Computed values

ZrO₂ (P4/nbm, tetragonal) by r2SCAN + SOC → magnitude of the valence-band spin splitting 0.00 meV, spin-splitting parameter α of the valence band 0.00 eV Å, conduction band spin-splitting energy 0.00 meV, linear spin-splitting coefficient of the conduction band 0.00 eV Å